DFT results

Within r2SCAN shifted to the HSE06 gap, tetragonal potassium protactinium molybdenum oxide (K₂PaMoO₆) in I4/mmm is found to have a refractive index at long wavelengths of 2.21, an electronic permittivity of 4.90, a refractive index at 589 nm of 2.35, a birefringence at long wavelengths of 0.056, a birefringence at 589 nm of 0.256 and an onset of direct absorption at 1 per μm of 1.93 eV.